When Al1 Zn5 [P63/mmc, no. 194] is calculated with r²SCAN, the enthalpy of formation is 0.0 eV atom⁻¹.

When monoclinic InSe is calculated with r2SCAN+rVV10, averaged at 300 K, the mean hole effective mass mh* is 0.34 m₀. Measurements on InSe (hexagonal) find a hole mass of 0.5 m_e (in the basal plane).

We ran isotropic Eliashberg theory in PBEsol on B4 Rh5 Sr2 [Fmmm, no. 69] and found that its isotropic Eliashberg Tc is 4.7 K.

We ran r²SCAN on WMoSe4 [P-6m2] and found that its mass per unit volume is 7.58 g/cm3, its formation energy with respect to competing phases is 0 meV per atom and its atomisation energy per atom is 4.63 eV atom⁻¹.